Crystal & Symmetry & Case & Method & Remark & Result \\
\hline
4H-SiC & P63mc & interstitial W, net spin 0 μB at charge +2 and 1 μB at charge +1 & r2SCAN & such energies were too low in their lab check & classical (Franck-Condon) emission energy for radiative electron capture at charge +2 1.32 eV; vertical electron photoionization energy of the defect in charge state +1 2.17 eV; vertical emission energy for radiative capture of a hole by the defect in charge state +1 0.44 eV; vertical hole photoionization energy of the defect in charge state +2 1.29 eV \\
m-HfO₂ & - & titanium interstitial (Tiᵢ), net spin 0 μB at charge +4 and 1 μB at charge +3 & HISS & such values missed their lab check & classical (Franck-Condon) emission energy for radiative electron capture at charge +4 2.70 eV; vertical electron photoionization energy of the defect in charge state +3 5.69 eV \\
diamond cubic Si & Fd-3m & interstitial Ge, net spin 1 μB at charge +1 and 0 μB at charge 0, in a metastable form at charge +1 & HSE06 & one charge is never the lowest (negative U); such energies were too low in their lab check & classical (Franck-Condon) emission energy for radiative electron capture at charge +1 0.50 eV; vertical electron photoionization energy of the defect in charge state 0 1.09 eV; vertical hole photoionization energy of the defect in charge state +1 0.64 eV \\
bixbyite In2O3 & Ia-3 & Cu on In's site, on the In site with 6 O neighbours at a mean 2.18 Å, net spin 2 μB at charge 0 and 1 μB at charge -1, in a metastable form at charge -1 & DD-r2SCAN & such values missed their lab check & classical (Franck-Condon) emission energy for radiative electron capture at charge 0 0.29 eV; vertical electron photoionization energy of the defect in charge state -1 2.28 eV \\
beta-Ga₂O₃ & C2/m, monoclinic & vacancy–vacancy defect pair (V_O–V_O), on the O site with 3 Ga neighbours at a mean 1.87 Å and the O site with 3 Ga neighbours at a mean 1.87 Å, net spin 1 μB at charge +1 and 0 μB at charge 0, in a metastable form at charge +1 & r2SCAN & one charge is never the lowest (negative U); the host also self-traps holes; such energies were too low in their lab check & vertical emission energy for radiative capture of a hole by the defect in charge state 0 0.15 eV; vertical hole photoionization energy of the defect in charge state +1 2.35 eV \\
alpha-quartz SiO2 & P3221 & Te on O's site, net spin 1 μB at charge +1 and 0 μB at charge 0 & HISS & such values missed their lab check & classical (Franck-Condon) emission energy for radiative electron capture at charge +1 4.48 eV; vertical electron photoionization energy of the defect in charge state 0 6.43 eV; vertical emission energy for radiative capture of a hole by the defect in charge state 0 2.55 eV; vertical hole photoionization energy of the defect in charge state +1 4.50 eV \\
GaN & - & titanium interstitial (Tiᵢ), net spin 1 μB at charge +3 and 2 μB at charge +2 & HSE06 & such energies were too low in their lab check & classical (Franck-Condon) emission energy for radiative electron capture at charge +3 0.27 eV; vertical electron photoionization energy of the defect in charge state +2 2.12 eV; vertical emission energy for radiative capture of a hole by the defect in charge state +2 1.09 eV; vertical hole photoionization energy of the defect in charge state +3 2.94 eV \\
β-Si₃N₄ & - & iron interstitial (Feᵢ), net spin 3 μB at charge +1 and 2 μB at charge 0 & r2SCAN & such energies were too low in their lab check & classical (Franck-Condon) emission energy for radiative electron capture at charge +1 0.88 eV; vertical electron photoionization energy of the defect in charge state 0 1.87 eV; vertical emission energy for radiative capture of a hole by the defect in charge state 0 3.11 eV; vertical hole photoionization energy of the defect in charge state +1 4.11 eV \\
HfZrO4 & Pc & Pt on Hf's site, net spin 1 μB at charge -5 and 0 μB at charge -6 & HISS & it has rearranged away from the named sites; one charge is never the lowest (negative U); an unsure charge correction; the host also self-traps holes; such values missed their lab check & vertical emission energy for radiative capture of a hole by the defect in charge state -6 3.88 eV; vertical hole photoionization energy of the defect in charge state -5 6.11 eV \\
wurtzite AlN & P63mc & Ge on N's site, net spin 1 μB at charge 0 and 0 μB at charge -1 & HISS & such values missed their lab check & classical (Franck-Condon) emission energy for radiative electron capture at charge 0 2.44 eV; vertical electron photoionization energy of the defect in charge state -1 3.95 eV; vertical emission energy for radiative capture of a hole by the defect in charge state -1 2.67 eV; vertical hole photoionization energy of the defect in charge state 0 4.18 eV \\
diamond-cubic Ge & Fd-3m & vacancy of Ge next to interstitial F, net spin 1 μB at charge 0 and 2 μB at charge -1 & r2SCAN & the spin is unsure; depends on the cell's size; such energies were too low in their lab check & classical (Franck-Condon) emission energy for radiative electron capture at charge 0 0.23 eV; vertical electron photoionization energy of the defect in charge state -1 0.32 eV; vertical emission energy for radiative capture of a hole by the defect in charge state -1 0.13 eV; vertical hole photoionization energy of the defect in charge state 0 0.22 eV \\
InGaZnO₄ & P2/m, monoclinic & substitutional manganese on the gallium site (Mn_Ga), with its cations ordered, net spin 2 μB at charge +2 and 3 μB at charge +1 & r2SCAN & one charge would lose its carrier to a band; such energies were too low in their lab check & classical (Franck-Condon) emission energy for radiative electron capture at charge +2 0.87 eV; vertical hole photoionization energy of the defect in charge state +2 0.92 eV \\